Calculated properties

Q: What does rev-vdW-DF2 give for an epitaxial Rh film lattice-matched in plane to single-layer WS<sub>2</sub> (remark: the same calculation in r2SCAN+rVV10 missed its lab check on wetting)?
A: The energy per atom to add monolayer 1 from the unstrained bulk metal (negative if it wets) is 2.02 eV, the energy per atom to add monolayer 2 from the unstrained bulk metal is 0.79 eV, the energy per atom to add monolayer 3 from the unstrained bulk metal is 0.52 eV, the change in surface energy from the first monolayer, against the bulk metal is 3.70 J/m² and the binding energy per atom of the first monolayer against free atoms (positive if bound) is 4.09 eV.

Q: What does DFT (PBEsol) give for a coherently strained Os film on bare TaC(100) (remark: the same calculation in r2SCAN+rVV10 missed its lab check on wetting)?
A: The energy per atom to add monolayer 1 from the unstrained bulk metal (negative if it wets) is 1.83 eV, the energy per atom to add monolayer 2 from the unstrained bulk metal is 0.53 eV, the energy per atom to add monolayer 3 from the unstrained bulk metal is 0.69 eV, the change in surface energy from the first monolayer, against the bulk metal is 2.96 J/m² and the binding energy per atom of the first monolayer against free atoms (positive if bound) is 7.63 eV.

Q: What does rev-vdW-DF2 give for a pseudomorphic Re film on Ta(100) (remark: the same calculation in r2SCAN+rVV10 missed its lab check on wetting)?
A: The energy per atom to add monolayer 1 from the unstrained bulk metal (negative if it wets) is 0.18 eV, the energy per atom to add monolayer 2 from the unstrained bulk metal is 0.38 eV, the energy per atom to add monolayer 3 from the unstrained bulk metal is 0.15 eV, the change in surface energy from the first monolayer, against the bulk metal is 0.27 J/m², the binding energy per atom of the first monolayer against free atoms (positive if bound) is 7.90 eV and the energy per atom to bury the first monolayer under the substrate's top layer is -0.64 eV.

Task: estimate the DFT (PBEsol) result for pseudomorphic Zn on Pd(111) (remark: the same calculation in r2SCAN+rVV10 missed its lab check on wetting).
Answer: energy per atom to add monolayer 1 from the unstrained bulk metal (negative if it wets) -0.77 eV, energy per atom to add monolayer 2 from the unstrained bulk metal -0.09 eV, energy per atom to add monolayer 3 from the unstrained bulk metal -0.02 eV, change in surface energy from the first monolayer, against the bulk metal -1.89 J/m², binding energy per atom of the first monolayer against free atoms (positive if bound) 2.35 eV and energy per atom to bury the first monolayer under the substrate's top layer -0.43 eV

Q: What does rev-vdW-DF2 give for a pseudomorphic W film on V(110) (remark: the same calculation in r2SCAN+rVV10 missed its lab check on wetting)?
A: The energy per atom to add monolayer 1 from the unstrained bulk metal (negative if it wets) is 0.20 eV, the energy per atom to add monolayer 2 from the unstrained bulk metal is 0.34 eV, the energy per atom to add monolayer 3 from the unstrained bulk metal is 0.28 eV, the change in surface energy from the first monolayer, against the bulk metal is 0.50 J/m², the binding energy per atom of the first monolayer against free atoms (positive if bound) is 8.54 eV and the energy per atom to bury the first monolayer under the substrate's top layer is -0.06 eV.

Q: What does RPBE give for a pseudomorphic Ag film on W(100) (remark: the same calculation in r2SCAN+rVV10 missed its lab check on wetting)?
A: The energy per atom to add monolayer 1 from the unstrained bulk metal (negative if it wets) is -0.61 eV, the energy per atom to add monolayer 2 from the unstrained bulk metal is -0.06 eV, the energy per atom to add monolayer 3 from the unstrained bulk metal is 0.02 eV, the change in surface energy from the first monolayer, against the bulk metal is -0.96 J/m², the binding energy per atom of the first monolayer against free atoms (positive if bound) is 2.63 eV and the energy per atom to bury the first monolayer under the substrate's top layer is 3.34 eV.

Task: estimate the r²SCAN+rVV10 result for a pseudomorphic W film on Pt(100) (remark: this method missed its lab check on wetting).
Answer: energy per atom to add monolayer 1 from the unstrained bulk metal (negative if it wets) 0.71 eV, energy per atom to add monolayer 2 from the unstrained bulk metal 0.02 eV, energy per atom to add monolayer 3 from the unstrained bulk metal 0.56 eV, change in surface energy from the first monolayer, against the bulk metal 1.47 J/m², binding energy per atom of the first monolayer against free atoms (positive if bound) 7.64 eV and energy per atom to bury the first monolayer under the substrate's top layer -1.80 eV

Q: What does DFT (PBEsol) give for a pseudomorphic Fe film on Ir(100) (remark: the same calculation in r2SCAN+rVV10 missed its lab check on wetting)?
A: The energy per atom to add monolayer 1 from the unstrained bulk metal (negative if it wets) is -0.12 eV, the energy per atom to add monolayer 2 from the unstrained bulk metal is 0.06 eV, the energy per atom to add monolayer 3 from the unstrained bulk metal is -0.01 eV, the change in surface energy from the first monolayer, against the bulk metal is -0.26 J/m², the binding energy per atom of the first monolayer against free atoms (positive if bound) is 5.77 eV and the energy per atom to bury the first monolayer under the substrate's top layer is -0.06 eV.